Simulation summary

* AlH2(iPr-amd) adsorbed on Al/Cu-terminated θ-CuAl2(101), iPr-amd: N,N'-diisopropylacetamidinate: detailed balance with unit sticking on rev-vdW-DF2 (remark: this method missed its lab check on binding energies) log10 k_des(200 °C) in s⁻¹ 5.0, log10 k_des(300 °C) in s⁻¹ 7.4, log10 k_des(400 °C) in s⁻¹ 9.1
* Al(N(CH3)2)I2 adsorbed on Al/Cu-terminated η2-CuAl(001) (axes b < c < a): detailed balance with unit sticking on RPBE//rev-vdW-DF2 (remark: the same calculation in rev-vdW-DF2 missed its lab check on binding energies) log10 k_des(200 °C) in s⁻¹ 3.9, log10 k_des(300 °C) in s⁻¹ 6.4, log10 k_des(400 °C) in s⁻¹ 8.2
* Ni(iPr-amd)2 adsorbed on Al-terminated Ni2Al3(10-11), iPr-amd: N,N'-diisopropylacetamidinate: detailed balance with unit sticking on optB88-vdW//rev-vdW-DF2 (remark: the same calculation in rev-vdW-DF2 missed its lab check on binding energies; some starts fell apart, so it may be short-lived) log10 k_des(200 °C) in s⁻¹ -34.5, log10 k_des(300 °C) in s⁻¹ -24.5, log10 k_des(400 °C) in s⁻¹ -17.6